First-principles data

A Zn atom (with a share of the trapped electrons; neighbours O at 1.91 Å; nearest metal Zn at 2.35 Å; 4.54 Å from the defect) at an O vacancy holding one H (charge -1; as H on metal; the missing O was bonded to 1 In, 2 Ga and 1 Zn; nearest metals Ga at 1.9 Å, Ga at 2.2 Å, In at 2.3 Å, Ga at 2.9 Å and Zn at 3.0 Å) in amorphous InGaZnO4 with a low mass density of 4.75 g cm⁻³ was studied in LAK ΔSCF on r2SCAN geometries (remark: not checked against measurements; a learned potential made the glass; metals trap two of the electrons, and in HSE06 such forms are almost never as stable as charge +1; without the cell's charged background, about 0.2 eV higher per unit of positive charge), where its core-level Zn 2p binding-energy shift (relative to its element's mean in the defect-free film) equals 0.42 eV.